| Formula | Space group | experiment | Theory | Result |
|---|---|---|---|---|
| BaAg₂SiSe₂S₂ | C2, No. 5 | - | r2SCAN+rVV10 and r2SCAN | second-order elastic constant C46 -4.9 GPa |
| La₆MgGe₂Se₁₄ | P3, No. 143 | - | r2SCAN+rVV10 and r2SCAN | second-order elastic constant C15 1.2 GPa |
| Sb2TeSe2 | R3m | - | r2SCAN+rVV10 and r2SCAN | second-order elastic constant C11 86.9 GPa; second-order elastic constant C12 24.4 GPa; second-order elastic constant C13 19.2 GPa; second-order elastic constant C33 36.0 GPa; second-order elastic constant C44 17.6 GPa; second-order elastic constant C14 -9.1 GPa |
| Ba₃ThSe₇ | Imm2, No. 44 | - | r2SCAN+rVV10 and r2SCAN | second-order elastic constant C44 20.9 GPa; second-order elastic constant C55 19.1 GPa; second-order elastic constant C66 16.3 GPa |
| zinc-blende SiC | - | C11 390 GPa (cubic), C12 142 GPa (cubic), C44 256 GPa (cubic) | r2SCAN | second-order elastic constant C11 414 GPa; second-order elastic constant C12 135 GPa; second-order elastic constant C44 261 GPa |
| ZnBeS₂ | Pmc2₁, No. 26 | - | r2SCAN | second-order elastic constant C44 42.0 GPa; second-order elastic constant C55 40.7 GPa; second-order elastic constant C66 45.9 GPa |
| LiNbO3-type MgTiO₃ | - | - | r2SCAN | second-order elastic constant C11 333 GPa; second-order elastic constant C12 129 GPa; second-order elastic constant C13 97.4 GPa; second-order elastic constant C33 281 GPa; second-order elastic constant C44 77.7 GPa; second-order elastic constant C14 21.7 GPa |
| CsGeB₃O₇ | Pna2₁, No. 33 | - | r2SCAN | second-order elastic constant C44 31.3 GPa; second-order elastic constant C55 8.6 GPa; second-order elastic constant C66 23.3 GPa |
| Ca2BiNbO6 | Cmc21 | - | r2SCAN | second-order elastic constant C11 136 GPa; second-order elastic constant C12 21.7 GPa; second-order elastic constant C13 46.3 GPa; second-order elastic constant C22 76.2 GPa; second-order elastic constant C23 34.8 GPa; second-order elastic constant C33 180 GPa |
| MnFeV₄O₁₂ | C2, No. 5 | - | r2SCAN+U and HSE06 | second-order elastic constant C46 2.1 GPa |
| La₆MnGe₂S₁₄ | P3, No. 143 | - | r2SCAN and PBEsol+U | second-order elastic constant C11 106 GPa; second-order elastic constant C12 39.7 GPa; second-order elastic constant C13 47.2 GPa; second-order elastic constant C33 97.1 GPa; second-order elastic constant C44 37.6 GPa; second-order elastic constant C14 2.1 GPa |
| ordered In₀.₈₇₅Al₀.₁₂₅Sb | F-43m, No. 216 | - | r2SCAN+rVV10 and r2SCAN | second-order elastic constant C11 68.3 GPa; second-order elastic constant C12 37.1 GPa; second-order elastic constant C44 30.9 GPa |